Calculated properties

## GaN, As_N-Fe_Ga associate, charge -1, spin 2, about C1 symmetry, nucleus: Fe with 3 N at 1.98 to 2.08 Å and 1 As at 2.31 Å, part of the defect and with the most spin
DD-PBE0 on HSE06 geometries results
remark: transition-metal guests' couplings missed their lab check; the orbital term is left out, and may be large
isotropic ⁵⁷Fe hyperfine coupling a: -11.0 MHz
axial ⁵⁷Fe hyperfine coupling b (A∥ = a + 2b): 5.46 MHz